* Zr on the Cu site at the (112)[1-10] symmetric tilt grain boundary in θ-CuAl2, one solute atom per 0.83 nm²: r2SCAN meta-GGA (remark: not checked against measurements) ΔE_seg for the lowest-energy segregation site, bulk CuAl2 substitutional reference (negative = attractive) -2.01 eV
* Zn-for-Al substitution at the coincidence-site-lattice interface of θ-CuAl2(001) (Al-terminated) and TiN(001), one solute atom per 0.72 nm², matched at 1:4 surface cells, rotated by 0°, TiN strained by 0.3% and 0.3%: r2SCAN meta-GGA (remark: not checked against measurements; an idealized interface, with no sites tried inside the TiN) ΔE_seg for the lowest-energy segregation site, bulk CuAl2 substitutional reference (negative = attractive) -0.04 eV